{"formula": "Ca2MnWO6", "sg": "R3", "xc": "r²SCANh", "r²SCANh bandgap Eg [eV]": 2.85, "ΔEg (smallest vertical gap minus band gap, r²SCANh) [eV]": 0.05}